Simulation summary

Task: estimate the DFT-r2SCAN result for IrSbTe (P213, No. 198).
Answer: hole effective mass in the heaviest direction 0.33 m_e, vertical energy spacing from the valence band edge to the next band below 0.64 eV, minimum interband spacing to the next-higher band over near-edge electron states 0.27 eV, minimum splitting between the top two valence bands near the VBM 0.36 eV and conduction-band complexity factor from r2SCAN 0.90

Q: What does r2SCAN, harmonic give for Ca2AlSbO6 (P21/c, No. 14) (element: Sb)?
A: The one-dimensional root-mean-square displacement of antimony at 298 K from r2SCAN is 0.049 Å.

Task: estimate the DFT-PBEsol result for Ti2ZnAl (P4/mmm).
Answer: D_calc 5.12 g/cm3 and electronic DOS g(E_F) 0.94 per eV per atom

Q: What does r2SCAN+rVV10 give for Nb6MoPd (R-3m, No. 166)?
A: The width of the photon-energy interval showing hyperbolic behaviour is 0.00 eV, the chroma in the L*a*b* color space is 7, the CIE L* is 85, the colour coordinate a* is 1, the yellowness (b*) is 7 and the smallest eigenvalue of the plasma frequency tensor is 5.78 eV.